[HSE06 hybrid DFT] W2Mo2S7Se, sheet: calculated band gap = 2.20 eV
[r2SCAN meta-GGA] tungsten molybdenum nitride WMoN2 in Pmm2, -1% [100] uniaxial strain: lattice constant a = 2.831 Å, lattice constant b = 2.881 Å, lattice constant c = 4.973 Å, density = 12.60 g/cm³, mean distance to the nearest neighbour = 2.169 Å, shortest distance from N to its first shell of neighbours = 2.155 Å